Calculated properties

When N in place of one Nb atom 2.2 Å below the Nb(110) surface (N relaxes off the site) is calculated with BEEF-vdW on rescaled rev-vdW-DF2 geometries (remark: the same calculation in rev-vdW-DF2 missed its lab check on pure metals; metastable, as a structure with a displaced host atom lies over 1 eV lower), the E_subst for N replacing Nb, with μ(N) = E(NH3, gas) − (3/2)E(H2, gas) and μ(Nb) = E(solid Nb) per atom is 1.24 eV and the segregation energy relative to the equivalent site 4.6 Å below the surface (negative if this site is favored) is 0.23 eV.